| Formula | Space group | System | Functional | Result |
|---|---|---|---|---|
| TiNbNi$_{2}$Zn$_{2}$ | - | thin (10-10)-oriented layer, ≈15-Å-thick layer | r2SCAN | vacuum work function 4.8 eV |
| Sr$_{5}$Al$_{6}$ | P-6m2 | - | HSE06 | N(E) within ~0.4 eV of E$_{F}$ 0.489 states/eV per atom |